Simulation summary

compound  case  method  R(N-Al) in the transition-state geometry, new bond [Å]  R(H-N) in the transition-state geometry, new bond [Å]  R(N-H) in the transition-state geometry, bond broken [Å]  lower bound on the imaginary frequency of the transition state [cm-1]
clean GaN(10-10)  reaction NH3(g) → NH2* + H* (dissociative adsorption; NH2 goes to the Al atom and H to the N atom) at two bonded surface atoms (bare Al and bare N), 1.32 nm² cell  r²SCAN+rVV10  1.91  1.41  1.28  1343